low-cristobalite SiO$_2$(101) carrying 4.9 single (Q³) SiOH groups per 100 Å², reaction O-Sn(NMe2)2(OH)* + H2O → O-Sn(NMe2)(OH)2* + HNMe2 (co-reactant's ligand exchange; following O-H* + Sn(NMe2)4 → O-Sn(NMe2)3* + HNMe2 and then O-Sn(NMe2)3* + H2O → O-Sn(NMe2)2(OH)* + HNMe2; the grafted Sn is bonded to one O of the surface), 1.63 nm² supercell by r2SCAN+rVV10 => lower bound on the transition state's imaginary frequency 403 cm-1